With DFT (r2SCAN), we obtain for cubic HgIr4P12 (#204) a magnetic moment of 0.00 μB/atom.